Calculated properties

hybrid DFT (HSE06) run on MoSSe (P6_3mc) finished: theoretical minimum vertical band gap = 2.139 eV